{"compound": "ordered W0.8Mo0.2N", "space_group": "P-6m2", "system": "neutral N vacancy defect (site 2 of 3), 40-atom cell", "method": "GGA-PBEsol", "mean outward shift of the defect site's first shell of neighbours [Å]": -0.029, "largest shift of a host atom [Å]": 0.120}
{"compound": "ZnSiN2", "space_group": "P3m1", "system": "(11-20) surface, 10.7 Å film", "method": "r²SCAN+D3(BJ)", "calculated smallest direct gap [eV]": 1.332}
{"compound": "Mg2Zn3CdO6", "space_group": "Cm", "method": "GGA-PBEsol", "mean electron mass [electron masses]": 0.19}
{"compound": "GaAlO3", "space_group": "Pmn21", "system": "(100) surface, 10.7 Å film", "method": "HSEsol", "remark": "doubtful: the cells may differ in a second way, such as a distortion that only some of them made, so their differences needn't come from the stated change", "electron affinity [eV]": 4.0}